First-principles data

When the (In_Ga–Mg_Ga) defect complex in wurtzite GaN (charge 0, spin 1/2, about C1 symmetry, nucleus: Ga with 4 N at 1.91 to 1.96 Å, 1.91 Å from the atom with the most spin, the highest in isotropic coupling's size of 3 such) is calculated with r2SCAN on HSE06 geometries (remark: may not be the lowest state of this charge; the cell is far too small for this state; sensitive to the k-mesh), the ⁶⁹Ga quadrupole coupling constant is -11.4 MHz and the site spin magnetisation (Voronoi-cell integration) is -0.001 electrons.